Simulation summary

r²SCAN gives trigonal In4Bi2S9 (P-3c1, no. 165) a bulk over shear modulus of 3.06, a longitudinal sound speed of 4.51 km/s, a transverse sound speed of 2.15 km/s, a mean sound speed of 2.42 km/s, a Debye temperature of 250 K and a minimum lattice thermal conductivity of 0.59 W/(m K).

r²SCAN gives orthorhombic Al2Ca2O5 (Fmmm, no. 69) a bulk over shear modulus of 1.92, a longitudinal sound speed of 8.46 km/s, a transverse sound speed of 4.68 km/s, a mean sound speed of 5.22 km/s, a Debye temperature of 691 K and a minimum lattice thermal conductivity of 2.0 W/(m K).